DFT results

| Formula | Symmetry | System | Functional | Remark | Lowest principal value of the elastic dipole (positive if it expands the crystal) (charge 0) [eV] | Middle principal value of the elastic dipole (positive if it expands the crystal) (charge 0) [eV] | Highest principal value of the elastic dipole (positive if it expands the crystal) (charge 0) [eV] |
|---|---|---|---|---|---|---|---|
| HZO | Pc, No. 7 | pair made of Al on the Zr site and an O vacancy, ordered phase of the alloy, minimum-energy defect configuration at each q | HSE | the supercell may bias an open shell's anisotropy; not checked against measurements | -17.3 | -10.7 | -1.4 |